DFT results

Within PBEsol, orthorhombic Ba<sub>5</sub>Au<sub>4</sub> (No. 64) is found to have a bulk modulus K of 30 GPa.